Computed values

formula	space group	case	theory	remark	result
gaseous ZrO(OH)	-	name: hydroxooxozirconium	ωB97X-D3(BJ)	-	zero-point energy 0.423 eV
free-standing (100) film of 5 cation layers cut from body-centred tetragonal (P42/mnm) GaN	-	indexed on a 5.5 × 5.5 × 3.2 Å cell, bare	LDA on r2SCAN+rVV10 geometries	not checked against measurements	surface energy (mean of both faces) 1.3 J/m²; energy relative to the bulk wurtzite (P63mc) phase 413.9 meV per cation; energy of the crystal that it was cut from relative to the bulk wurtzite (P63mc) phase 124.9 meV per cation; magnitude of the difference between its faces' vacuum levels 0.00 eV
sinoite (disilicon dinitride oxide)	-	B dopant on a Si site (B_Si), charge 0, spin 1/2, about C1 symmetry, nucleus: Si with 1 O at 1.61 Å and 3 N at 1.69 to 1.81 Å, 1.81 Å from the atom with the most spin, mean of 2 alike	HSE06	-	net spin on the atom (in its Voronoi cell) -0.001 electrons; net s spin on the atom (in its PAW sphere) -0.003 electrons; net p spin on the atom (in its PAW sphere) -0.008 electrons; net d spin on the atom (in its PAW sphere) 0.004 electrons
cubic elemental tantalum (Ta)	Im-3m	under a constant hydrostatic tension of 2 GPa, in tension along [111], other stresses relaxed, stress and strain counted from the hydrostatic state	r2SCAN	-	true tensile stress (at 1% tensile strain) 1.93 GPa; true tensile stress (at 2.5% tensile strain) 4.88 GPa; true tensile stress (at 5% tensile strain) 9.18 GPa; true tensile stress (at 7.5% tensile strain) 11.7 GPa; true tensile stress (at 8.8% tensile strain) 12.0 GPa
amorphous InGaZnO4 generated with a cooling rate of 270 K/ps	-	O atom (of a hydroxyl; neighbours In at 2.12 Å (which has 5 O), Zn at 2.17 Å (5 O), In at 2.37 Å (6 O); H at 0.973 Å; 0.97 Å from the defect) at interstitial H (charge +1; as a hydroxyl; nearest metals Ga at 2.6 Å, Zn at 2.7 Å, In at 2.7 Å, In at 3.0 Å and In at 3.0 Å)	LAK ΔSCF on r2SCAN geometries	a learned potential made the glass; includes a lasting rearrangement of the glass; without the cell's charged background, about 0.2 eV higher per unit of positive charge	core-level O 1s binding-energy shift (relative to its element's mean in the defect-free film) 1.77 eV
H_ad on acac/Ru(0001) with an acac areal density of 2.5 nm⁻²	-	1.59 nm² cell, acac: acetylacetonate	RPBE//rev-vdW-DF2	the same calculation in rev-vdW-DF2 missed its lab check on clean surfaces; the clean surface's cell may differ in width	change in adsorption energy from the clean surface (positive if weaker) -0.07 eV
3C-SiC	F-43m	interstitial H, 3C polytype, charge 0, spin 1/2, about Cs symmetry, nucleus: C with 4 Si at 1.87 to 1.89 Å, 4.42 Å from the atom with the most spin, mean of 3 alike	r2SCAN on HSE06 geometries	this charge is never the stable one; the cell is far too small for this state	net spin on the atom (in its Voronoi cell) 0.008 electrons
otherwise H-covered Si0.75Ge0.25(001)-2×1	-	reaction Si2H6(g) → SiH3* + SiH3* (dissociative adsorption) at the two atoms of one dimer (bare Si and bare Si), 2.41 nm² cell	r2SCAN+rVV10	one random arrangement of the alloy	zero-point correction to the activation barrier (from the adsorbed state) 0.00 eV; zero-point correction to the transition-state energy (relative to the separated reactants) 0.03 eV; zero-point correction to the adsorption energy before reaction 0.03 eV; zero-point correction to the reaction energy (from the separated reactants to the product) 0.04 eV
amorphous Al2O3 with 7.2 OH per nm²	-	surface Al atom (bonded to 5 O, and to Cl of the adsorbate; 2.0 Å below the adsorbate-free surface's top heavy atom) beside intact adsorbed ZrCl4, coverage 0.90 per nm²	r2SCAN ΔSCF on r2SCAN+rVV10 geometries	its lab check passed, but had no case like this; one small patch, and a learned potential made the glass; the surface is metastable, as it has a lower form; a bond of the surface opens	core-level Al 2p3/2 binding-energy shift (relative to the substrate's own line) 0.59 eV; initial-state part of the Al 2p3/2 shift (relative to the substrate's own line) 0.66 eV; final-state (screening) part of the Al 2p3/2 shift (relative to the substrate's own line) -0.07 eV
β-gallia	C2/m	defect pair of a C dopant on an O site and a C dopant on an O site (C_O–C_O), in its lowest form at each charge	HSE06	not checked against measurements	lowest principal value of the elastic dipole (positive if it expands the crystal) (charge +2, Fermi level at the valence band top) 2.6 eV; middle principal value of the elastic dipole (positive if it expands the crystal) (charge +2, Fermi level at the valence band top) 12.7 eV; highest principal value of the elastic dipole (positive if it expands the crystal) (charge +2, Fermi level at the valence band top) 18.7 eV
coherent epitaxial Mo layer on clean c-TaN(100)	-	-	RPBE	the same calculation in r2SCAN+rVV10 missed its lab check on wetting; includes a change of the substrate itself; a soft, vacancy-free slab, unlike the real crystal; the slab's layers can slide, which moves energies by 0.2 eV	energy per atom to add monolayer 3 from the unstrained bulk metal 0.20 eV
hexagonal boron nitride (BN)	P63/mmc	layered hexagonal structure, in tension along [0001], other stresses relaxed	optB88-vdW	-	true tensile stress (at 13.8% tensile strain) 2.21 GPa; true tensile stress (at 15% tensile strain) 2.24 GPa; true tensile stress (at 17.5% tensile strain) 2.26 GPa; true tensile stress (at 20% tensile strain) 2.24 GPa; true tensile stress (at 22.5% tensile strain) 2.19 GPa